{"compound": "orthorhombic ScNbGa₂Sb₂", "space_group": "Amm2", "system": "(001)-plane biaxial strain: +0.8%", "method": "DFT-PBEsol", "cell length a [angstrom]": 3.963, "b-axis length [angstrom]": 3.973, "c [angstrom]": 14.91, "theoretical density [g/cm³]": 7.370, "mean nearest-neighbour (NN) spacing [angstrom]": 2.817, "d_min(Nb–first shell) [angstrom]": 2.889}
{"compound": "orthorhombic ordered CdS₀.₁₂₅Se₀.₁₂₅Te₀.₇₅", "space_group": "Pmm2", "system": "(100)-plane biaxial strain: -1%", "method": "HSE06@PBE", "theoretical bandgap [eV]": 1.23}
{"compound": "ZnIn2S4", "space_group": "Fd-3m", "system": "+1.6% uniaxial strain along [111]", "method": "HSE06@PBE", "theoretical bandgap [eV]": 2.40, "measured": "unstrained ZnIn2S4 (spinel, Fd-3m): band gap = 2.4 eV (80 K, photoluminescence and resonant Raman)"}
{"compound": "rhombohedral ScTi₂BiO₆", "space_group": "R3", "method": "LAK", "DOS within ~0.2 eV of EF [states/eV per atom]": 0.355}
{"compound": "CuAu-ordered GaAs₀.₅P₀.₅", "space_group": "P-4m2", "system": "biaxially strained by +3% in the (001) plane, cell otherwise fixed", "method": "DFT-PBE", "mean nearest-neighbour (NN) spacing [angstrom]": 2.470, "d_min(As–first shell) [angstrom]": 2.513, "longest As–neighbour distance in the first coordination sphere [angstrom]": 2.513}
{"compound": "tetragonal YRu₂P₂", "space_group": "I4/mmm", "system": "uniaxially strained by +2% along [001]", "method": "DFT-PBEsol", "DOS within ~0.2 eV of EF [states/eV per atom]": 0.374, "E_strained − E_unstrained [meV atom⁻¹]": 3.890, "uniaxial stress σ (positive in tension) [GPa]": 4.098}
{"compound": "tetragonal LuYN₂", "space_group": "P4/mmm", "method": "DFT-PBEsol", "atomic volume [Å^3/atom]": 13.6}
{"compound": "monoclinic TiSi₂O₆", "space_group": "C2", "system": "uniaxially strained by +1.6% along [010]", "method": "GLLB-SC", "remark": "doubtful", "CBM effective mass [m_0]": 5.70}